Calculated properties

According to PBEsol, KSO4 in #2 has a Hill-averaged shear modulus GH of 10.05 GPa, an E_VRH of 25.39 GPa, a Hill-averaged Poisson ratio of 0.262, a polycrystalline longitudinal elastic wave velocity vl of 3.599 km s⁻¹, a speed of sound (shear waves, polycrystal) of 2.043 km s⁻¹ and a Debye temperature (elastic) of 271.1 K.

According to SevenNet-l3i5 (machine-learned potential), Ge(Sb) (site 2 of 2) in Rb3KAg2Sb2 in #6 (1 in 8) has a ΔE_sub of 1.51 eV.

At the PBEsol level, the (10-10) surface of MgLaCu2 in P63/mmc (4.0 Å film) shows a work function φ of 2.85 eV.

According to HSE06, Pt(Si) (site 3 of 3) in β′-Mg9Si5 (1 in 10) has a near-Fermi-level density of states (DOS, window half-width ≈ 0.4 eV) of 0.196 states/eV per atom.

As measured, AgInSe2 (I-42d) has a band gap of 1.18 eV. According to HISS, orthorhombic AISe has a calculated direct band gap of 1.471 eV.

At the PET-OMat-S (machine-learned potential) level, a neutral Ni vacancy in HfNiP in Pnma (24-atom cell, from the pure elements) shows an E_f of 1.11 eV.

According to r2SCAN+rVV10, the Hf5MnRh4 (110) surface in #123 (9.0 Å film) has a work function φ of 4.08 eV.

According to r2SCAN, In substituting for Bi (next to 8 Bi and 4 Sr) in SrCaBi6 in P4/mmm (1 in 24) (remark: doubtful) has a ΔE_sub of -0.07 eV.

According to r2SCAN+D3(BJ)-ATM, the (001) surface of Al2VO5 in Cmcm (14.3 Å film) (remark: doubtful: it includes the strain energy of another functional's geometry) has an E_surf of 1.18 J m⁻².

At the vdW-DF-cx level, the BaHOCl (010) surface in #62 (11.9 Å film) shows a VBM depth below vacuum of 5.45 eV.

According to LDA, Cd(Nb) in WC-type niobium(III) nitride in #187 (1 in 18) (remark: doubtful: it includes the strain energy of another functional's geometry) has a ΔE_sub of 5.23 eV.

At the PBEsol level, neutral v(Co) in CoPtSi in #216 (24-atom cell, from the pure elements) shows an E_f of 1.08 eV.